Computed values

1. L10 FePd (P4/mmm): DFT (PBE) magnetic moment 1.62 μB per atom [measured: FePd (disordered fcc, Fm-3m): saturation moment per atom = 1.5 μB (298 K, atomically disordered)]